First-principles data

LaAuZnGa2 [#119] was studied in DFT-PBEsol, where its lowest optical phonon at the zone centre (negative if imaginary) equals 36.45 cm⁻¹, its resistivity from phonons at 300 K (in the basal plane) equals 19.00 μΩ cm, its resistivity from phonons at 300 K (along c) equals 14.24 μΩ cm, its electron-phonon coupling constant λ equals 0.421 and its electrons' mean free path at 300 K equals 8.508 nm.
SnSi2Ge3 [#119] (uniaxial ε_[001] = +2%, ε⊥ = 0) was studied in LC-ωPBE, where its computed band gap equals 5.04 eV.
Cd3MnSe4 [#160] was studied in PET-OMat-S (machine-learned potential) (remark: not the ground state), where its shear modulus (Hill average) equals 14.89 GPa, its Young's modulus (Hill average) equals 40.25 GPa, its elastic constant C11 equals 70.06 GPa, its elastic constant C12 equals 35.85 GPa, its elastic constant C13 equals 30.41 GPa and its elastic constant C33 equals 73.63 GPa.
TaTi2MoP4 [#25] was studied in DFT (LDA), where its energy of formation equals -1.02 eV/atom.
Within DFT-PBEsol, HfCo2Ag [P4/mmm] is found to have a net moment of 0.21 μB/atom.
La4CuAu2Ge [#25] was studied in DFT-r2SCAN, where its bulk modulus equals 61 GPa.
Within PET-OMAD-S (machine-learned potential), PbSnSSe [#160] (at p = 0.5 GPa) is found to have a volume of 25.8 Å³/atom.
Within PET-OMat-S (machine-learned potential), Li3TaTe4 [#215] is found to have a shear modulus (Hill average) of 2.59 GPa, a Young's modulus (Hill average) of 6.97 GPa, an elastic constant C11 of 19.42 GPa, an elastic constant C12 of 1.58 GPa, an elastic constant C44 of 0.74 GPa and a Poisson's ratio (Hill average) of 0.346.
beryllium oxide [#216] was studied in HISS, where its computed band gap equals 9.74 eV. Measurements on BeO (P63mc) find a band gap of 10.5 eV.
Within DFT-PBEsol, Na2YbCl4 [#139] is found to have an energy of formation of -1.91 eV/atom.
Ge3C [R-3m] (+2.4% biaxial strain in the (0001) plane, other dimensions held) was studied in DFT-PBEsol, where its computed band gap equals 0.00 eV.
BaCaOS [#186] was studied in PBEsol+D3(BJ), where its bulk modulus equals 58 GPa.
Within DFT-r2SCAN, Ba2IrZnN [#123] (uniaxial strain ∥ [110]: -1%) is found to have a volume of 25.3 Å³/atom.
SnGeP2 [#122] was studied in rev-vdW-DF2, where its density of states within about 0.2 eV of the Fermi level equals 0.125 states/eV per atom.
Within WC, RuNi3Si8 [#221] is found to have a density of states within about 0.4 eV of the Fermi level of 0.242 states/eV per atom.
zirconium germanate [#65] ((010) in-plane biaxial strain of -2.25%) was studied in rigid-ion Morse (force field), where its energy relative to the unstrained cell equals 28.22 meV/atom and its mean in-plane stress, positive in tension equals -19.17 GPa.
Within PBEsol on HSE06 bands with spin–orbit coupling, CdZnSSe [#160] (uniaxial strain ∥ [0001]: -3%) is found to have an electron mobility at 300 K (mean over directions) of 457.2 cm²/(V s), an electron mobility at 300 K (along the stress) of 461.9 cm²/(V s), an electron mobility at 300 K (across the stress, on average) of 454.9 cm²/(V s), a hole mobility at 300 K (mean over directions) of 63.78 cm²/(V s), a hole mobility at 300 K (along the stress) of 21.41 cm²/(V s) and a hole mobility at 300 K (across the stress, on average) of 84.97 cm²/(V s).
Cs2ThCl4Br2 [#12] was studied in DFT-r2SCAN (remark: doubtful), where its hole mass (harmonic mean over directions) equals 2.843 m_e.
Cs4Bi3SbN4 [Cm] was studied in DFT-PBEsol (remark: doubtful: the cell isn't fully relaxed), where its computed band gap equals 0.00 eV.
Within r2SCAN+D3(BJ), Y4S3O4 [#38] (remark: without LO-TO splitting) is found to have a top optical phonon of 572 cm-1.
Within SG4, Ti2CdC MAX phase is found to have a volume of 14.6 Å³/atom.
Within DFT-HSE06, Cu2TlAlSe2S2 [#1] is found to have a hole mass (harmonic mean over directions) of 0.402 m_e and an energy of mixing from Cu2TlAlSe4 and Cu2TlAlS4 in the I-4 structure of 3.221 meV/atom.
Within DFT-r2SCAN, SrAgPt2Sn [#119] (with the lattice vectors of SrMgPt2Sn) is found to have a phonon-limited resistivity at 300 K of 19.9 μΩ cm.
MoTaAlC [P-6m2] was studied in WC (remark: doubtful: it includes the strain energy of another functional's geometry), where its energy of formation equals -0.39 eV/atom.
Al4GeO8 [#12] was studied in optB88-vdW (remark: doubtful: it includes the strain energy of another functional's geometry), where its energy of formation equals -3.02 eV/atom.
NbS2 [R-3m] (at 0.5 GPa) was studied in HSE06+D3(BJ), where its lowest optical phonon at the zone centre (negative if imaginary) equals 239.7 cm⁻¹.
GePb2Si2C4Sn [#1] (uniaxial strain ∥ [001]: +1%) was studied in OFR2, where its energy relative to the unstrained cell equals 0.964 meV/atom and its uniaxial stress, positive in tension equals 2.049 GPa.
Cd7S6Se [R3m] was studied in DFT-r2SCAN, where its volume equals 25.9 Å³/atom.
tetragonal thallium indium ditelluride (at p = 4.5 GPa) was studied in PET-OMAD-S (machine-learned potential), where its mean lattice thermal conductivity at 300 K equals 1.169 W/(m K), its lattice thermal conductivity across the c axis at 300 K equals 0.992 W/(m K), its lattice thermal conductivity along the c axis at 300 K equals 1.522 W/(m K) and its mean lattice thermal conductivity at 300 K with a single isotope of each element equals 1.173 W/(m K). As measured, TlInTe2 (TlSe type, I4/mcm) at ambient pressure has a thermal conductivity of 0.5 W/(m K).
Within DFT-PBEsol, Co2FeSi [Fm-3m] (-3.6% uniaxial strain along [001]) (remark: without LO-TO splitting) is found to have a top optical phonon of 340 cm-1.
Within DFT-r2SCAN, M'-yttrium tantalate ((010) in-plane biaxial strain of -1.5%) is found to have a lowest optical phonon at the zone centre (negative if imaginary) of 121.9 cm⁻¹, a mean electronic relative permittivity of 4.303 and a long-wavelength refractive index (mean over directions) of 2.074.
Within DFT-r2SCAN, Co6In2CN [Fm-3m] is found to have a density of states within about 0.4 eV of the Fermi level of 0.429 states/eV per atom, a spin polarisation near the Fermi level of -32.44 %, a highest zone-centre vibration of the computed cell of 628.1 cm⁻¹ and a largest spin moment on one atom of 1.202 μB.